At the PBEsol level, tetragonal YRu2GeSi in I4mm shows an E_form of -0.81 eV atom⁻¹.

According to AM05, orthorhombic La3In5 in Cmcm (remark: doubtful: it includes the strain energy of another functional's geometry) has an E_form of -0.55 eV atom⁻¹.